Simulation summary

[PBEsol] In3Sn (Cmmm): DOS near E_F (about ±0.4 eV) = 0.447 states/eV per atom
[PW91] fcc Cu: DOS near E_F (about ±0.4 eV) = 0.271 states/eV per atom